DFT results

rev-vdW-DF2 run on Ru(0001) with no preadsorbed species, band of the bend of CH bonded to two C and Ru (mixed with the C-C stretch of CH bonded to two C and Ru; the 2nd highest in wavenumber of 7 such; 2 modes per cell) at the reacting site after the step RuCp2 → Ru(C5H5)* + C5H5*, 1.0 nm² cell (remark: not checked against measurements; the product may have lower forms) finished: infrared intensity (per cell, field normal to the surface) = 0.0 km/mol
r2SCAN+rVV10 run on a-InGaZnO4 surface at a coverage of 6.9 OH/nm², band of the bend of OH bonded to Ga and In (the 4th highest in wavenumber of 4 such; one mode per cell) at the reacting site before the step O-H* + O-AlCl2* → (O)2AlCl* + HCl (earlier: AlCl3 monomer binds at O-H and loses Cl as HCl), 1.2 nm² cell (remark: not checked against measurements; one small patch, and a learned potential made the glass; other bonds also changed, which the equation doesn't show) finished: infrared intensity (per cell, field normal to the surface) = 1.2 km/mol
rev-vdW-DF2 run on SiO2(101) (α-cristobalite, 4.9 single silanols/nm²), band of the O-H stretch of OH bonded to Hf and Si (one mode per cell) at the reacting site after the step Hf-O-H* + SiH(NMe2)3 → Hf-O-SiH(NMe2)2* + HNMe2 (earlier: HfCl4 binds at O-H and loses Cl as HCl, then H2O replaces the grafted group's Cl with OH, releasing HCl (three times)), 1.6 nm² cell (remark: not checked against measurements; the product may have lower forms) finished: infrared intensity (per cell, field normal to the surface) = 6.3 km/mol
r2SCAN+rVV10 run on hydroxylated monoclinic HfO2(-111), with 2.3 terminal OH and 2.3 bridging OH per nm², band of the skeletal bend at Mo bonded to five F and two O (mixed with the skeletal bend at Hf bonded to F and six O; the lower in wavenumber of 2 such; one mode per cell) at the reacting site after the step O-H* + MoF6 → O-MoF5* + HF, 1.3 nm² cell (remark: not checked against measurements; other bonds also changed, which the equation doesn't show; the product may have lower forms; less sure, as it couples to atoms that were held) finished: infrared intensity (per cell, field normal to the surface) = 0.6 km/mol
r2SCAN+rVV10 run on otherwise hydrogen-terminated Si(110) surface, band of the bend of SiH bonded to three Si (4 modes per cell) beside the reacting site before the step BH3(g) → BH2* + H* (at two bonded surface atoms (bare Si and bare Si)), 1.3 nm² cell (remark: not checked against measurements) finished: infrared intensity (per cell, field normal to the surface) = 2.5 km/mol
r2SCAN+rVV10 run on hydroxylated α-Al2O3(0001) with a bridging OH density of 15.3 nm⁻², band of the rock of CH3 bonded to Al (mixed with the bend of OH bonded to two Al; antisymmetric Al-C stretch of CH3 bonded to Al; the 3rd highest in wavenumber of 3 such; 7 modes per cell) at the reacting site after the step O-SiMe3* + Al2Me6 → O-Al2Me5* + SiMe4 (earlier: SiMe3(NMe2) binds at O-H and loses NMe2 as HNMe2), 1.4 nm² cell (remark: not checked against measurements; the product may have lower forms; less sure, as it couples to atoms that were held) finished: infrared intensity (per cell, field normal to the surface) = 5.2 km/mol
DFT-PBEsol run on β-Si3N4(0001) covered with NH2 (6.0 nm⁻²) and NH (6.0 nm⁻²), band of the antisymmetric Ru-C stretch of C bonded to O and Ru (mixed with the skeletal bend at C bonded to three C and Ru; one mode per cell) at the reacting site after the step Ru(dmbd)(CO)3 → Ru(dmbd)(CO)2* + CO (dmbd = 2,3-dimethylbutadiene), 1.5 nm² cell (remark: not checked against measurements; the product may have lower forms; less sure, as it couples to atoms that were held) finished: infrared intensity (per cell, field normal to the surface) = 0.2 km/mol
r2SCAN+rVV10 run on Mo(110), with half a layer of O in threefold hollows (2×1), band of the scissor of NH2 bonded to two Mo (one mode per cell) at the reacting site after the step NH3 → NH2* + H* (NH3 dissociates at a bond to H), 1.1 nm² cell (remark: not checked against measurements; the product may have lower forms) finished: infrared intensity (per cell, field normal to the surface) = 33 km/mol